1. CH2C(O)O adsorbed on Ru(0001): rev-vdW-DF2 (remark: this method missed its lab check) formation energy relative to CH4(g), H2O(g) and H2(g) 1.60 eV
2. SiN(CH3)2 adsorbed on Si-terminated TiSi(210) (axes b < c < a): r2SCAN+rVV10//rev-vdW-DF2 (remark: the same calculation in rev-vdW-DF2 missed its lab check) formation energy ΔEf with respect to gaseous CH4, NH3, SiH4 and H2 1.08 eV
3. RhH(CO)3 on Rh(111): optB88-vdW//rev-vdW-DF2 (remark: the same calculation in rev-vdW-DF2 missed its lab check) ΔE_form (ref. Rh(s), CH4(g), H2O(g), H2(g)) 3.04 eV
4. CCN on the Al/Ni-terminated (110) surface of NiAl: r2SCAN+rVV10//rev-vdW-DF2 (remark: the same calculation in rev-vdW-DF2 missed its lab check) formation energy relative to CH4(g), NH3(g) and H2(g) 4.93 eV
5. CH2C(O)CHCC on Co(0001): r2SCAN+rVV10//rev-vdW-DF2 (remark: the same calculation in rev-vdW-DF2 missed its lab check) formation energy relative to CH4(g), H2O(g) and H2(g) 6.98 eV
6. O-site N dopant in a-InGaZnO4, EF = EC, μ = ½E(N2) and ½E(O2), site with original d(O–Ga) = 1.81 Å, d(O–Zn) = 2.00 Å, d(O–In) = 2.10 Å: DD-PBE0 (remark: a learned potential made the glass; not checked against measurements, and a related check on crystals missed; a single hole may be bound too weakly; one site in one model) charged-state formation energy (q = 0) 4.85 eV
7. adsorbed CH2C on Si–Ti-terminated C54-TiSi2(131) (lattice constants ordered a < b < c): optB88-vdW//rev-vdW-DF2 (remark: the same calculation in rev-vdW-DF2 missed its lab check) formation energy referenced to gas-phase CH4 and H2 1.68 eV
8. Ta(CH3O)2(NH3) adsorbed on (10-11)-oriented ε-TaN terminated by nitrogen atoms: rev-vdW-DF2 (remark: this method missed its lab check) ΔEf (vs. Ta(s), CH4(g), H2O(g), NH3(g), H2(g)) -2.23 eV
9. Mo(CH3C(CH2)(CH3)N)((CH3)3CN)Cl2 adsorbed on Mo(110) precovered with 6.8 N per nm², lateral cell area: 1.75 nm²: rev-vdW-DF2 (remark: this method missed its lab check on clean surfaces; the surface itself rearranges; the layer rearranges into a higher form than its reference, and a lower one may exist) ΔEf (vs. Mo(s), CH4(g), NH3(g), HCl(g), H2(g)) 2.27 eV, shift in adsorption energy vs. the clean surface (positive if weaker) 2.52 eV
10. interstitial N2 molecule in a-InGaZnO of composition In:Ga:Zn = 2:1:3, at a site beside a void where it rests at charge 0 as an N2 molecule, with N bonded to In at 2.60 Å, and N bonded to Zn at 2.42 Å, Fermi level at the conduction band minimum, against N2 gas: HSE06 (relaxed in HSE06) (remark: a learned potential made the glass; not checked against measurements; without dispersion; one site in one model; includes a lasting rearrangement of the glass) charged-state formation energy (q = 0) 2.72 eV
11. Hf(NH3)Br4 on the Hf/N-terminated (100) surface of HfN: rev-vdW-DF2 (remark: this method missed its lab check; the program warned about an electronic state) ΔE_form (ref. Hf(s), HBr(g), NH3(g), H2(g)) -11.11 eV
12. oxygen vacancy in 1:4:1 amorphous In-Ga-Zn oxide (In:Ga:Zn cation ratio), mean over 9 sites with 3 Ga around the O site, Fermi level at the conduction band minimum, against ½O2: HSE06 (remark: a learned potential made the glass; not checked against measurements; some of its traps are shallow in r2SCAN, and may ionise in a larger cell) charged-state formation energy (q = 0) 3.80 eV
13. Hf monovacancy in a-Hf41Si11N48, averaged over sites: PBEsol on r2SCAN geometries (remark: not checked against measurements; a learned potential made the glass; sites were chosen for an easy hop of the host's atom) vacancy formation energy with μ_Hf = E_bulk(Hf) 3.15 eV
14. CH3NH on Al-terminated γ-TiAl(110): RPBE//rev-vdW-DF2 (remark: the same calculation in rev-vdW-DF2 missed its lab check) formation energy relative to CH4(g), NH3(g) and H2(g) 0.62 eV
15. an O vacancy near the interface of amorphous HfO2 on amorphous In3GaZn2O8, 4.0 Å into the amorphous In3GaZn2O8 from interface 1, at a site bonded to 3 In + 1 Zn, Fermi level at the VBM of amorphous In3GaZn2O8, against O2 molecules: HSE06 (remark: one site in one model; the defect moves or rebonds away from this site; not converged with the cell's size; not checked against measurements) ΔHf (q = 0) 2.76 eV
16. interstitial H near the a-Al2O3/a-InGaZn4O7 interface, depth of 6.9 Å in amorphous InGaZn4O7 from interface 2, 1 O neighbor(s) in charge state +1, 1 In and 1 Zn neighbor(s) in charge state -1, EF = E_VBM of a-InGaZn4O7, referenced to molecular H2: r²SCAN (remark: one site in one model; not checked against measurements) ΔHf (q = -1) 1.88 eV